Compound; Symmetry; Case; Theory; Remark; Smallest-magnitude principal value of the ²⁷Al hyperfine tensor [MHz]; Intermediate-magnitude principal value of the ²⁷Al hyperfine tensor [MHz]; Principal ²⁷Al hyperfine coupling of largest magnitude [MHz]
wurtzite AlN; -; (Hf_Al + Ti_Al) complex, charge -1, spin 3/2, about C1 symmetry, nucleus: Al with 4 N at 1.85 to 1.92 Å, 2.93 Å from the atom with the most spin; DFT-HSE06; "the ground state is unsure; the isotropic part lacks core polarization"; -1.33; -1.66; 5.44
α-Al2O3; R-3c; Ge on Al's site next to N on O's site, charge -1, spin 1/2, about C1 symmetry, nucleus: Al with 6 O at 1.84 to 2.00 Å, 3.42 Å from the atom with the most spin; DFT-HSE06; "this charge is never the stable one; the isotropic part lacks core polarization"; 11.9; 12.2; 15.7